Simulation summary

At the r²SCAN+U level, Li₄Fe₃GaO₈ (P4̄m2) shows a net magnetization of 0.00 μB/atom. According to HSE06+D3, AgScSe₂ (P3̄m1) has a net magnetization of 0.00 μB/atom. At the DFT (r2SCAN) level, VNiAl (Cmcm) shows a net magnetization of 0.00 μB/atom. At the DFT-PBEsol level, PdSn4 (Ccce) shows a net magnetization of 0.00 μB/atom. According to DFT (r2SCAN), MgCr₂B₂ (I4/mmm) has a net magnetization of 0.00 μB/atom. At the hybrid DFT (HSE06) level, CsKTe₃ (Cmc2₁) shows a net magnetization of 0.00 μB/atom. At the DFT (r2SCAN) level, Ba₄OF₆ (P4₂/nmc) shows a net magnetization of 0.00 μB/atom. According to r²SCAN0, Sr₅Sb₂O₂ (Ima2) has a net magnetization of 0.00 μB/atom.